Computed values

formula & space group & system & functional & result & expt. \\
\hline
LiC6 & Cmmm & B substituting for C, 1 in 24 & DFT (PBE) & energy of substitution -0.78 eV & - \\
Li2AgSn & F-43m & Au atom occupying an Ag lattice site, sublattice concentration 1/8 & r2SCAN meta-GGA & unit-cell edge length a 6.527 Å; mean distance between the dopant and its 8 nearest neighbours 2.812 Å; relative change in volume per atom -0.319 % & - \\
calcite-type LuBO3 & - & Zn atom occupying a B lattice site, 25% Zn-doped & revPBE & maximum site-projected spin moment 0.287 Bohr magnetons & - \\
MgC2(001) & I4/mmm & 14.1 Å thick layer & HSE06@PBE & calculated direct gap Eg,dir 3.735 eV & - \\
ZrO2(100) & P42/nmc & 7.2 Å thick layer & PET-OMAD-S (machine-learned potential) & surface formation energy 1.12 J m⁻² & ZrO2 (tetragonal, P42/nmc): mean surface energy 0.9 J/m² (nanostructure, surface enthalpy, nanocrystalline samples, area from XRD crystallite size, oxide melt solution calorimetry) \\
VMoN2(10-10) & P63/mmc & 9.7 Å thick layer & DFT-LDA & work function Φ 5.12 eV & - \\
Nb3Al5 & Pmmm & - & DFT (PBE) & mean density of states in a window of roughly ±0.4 eV centred on EF 0.511 states/eV per atom & - \\
Mg3Zn2CdO6(10-10) & P31m & 10.0 Å thick layer & DFT (PBEsol) & valence band maximum below the vacuum level 5.94 eV & - \\
AgTlSe(010) & Pnma & 11.5 Å thick layer & PBE0@PBE & valence band maximum below the vacuum level 5.62 eV & - \\
ordered Hf0.5Ti0.5C & R-3m & N atom occupying a C lattice site, sublattice concentration 1/14 & r2SCAN meta-GGA & energy of substitution -2.29 eV & - \\
HfZr7C3N5 & Cm & - & r²SCAN+rVV10 & calculated Eg 0.00 eV & - \\
Cr3Te2Se & P-6m2 & (11-20) surface, 7.6 Å film & DFT (PBE) & mean density of states in a window of roughly ±0.2 eV centred on EF 0.353 states/eV per atom; spin polarization P close to the Fermi level 91.94 %; maximum site-projected spin moment 4.236 Bohr magnetons & - \\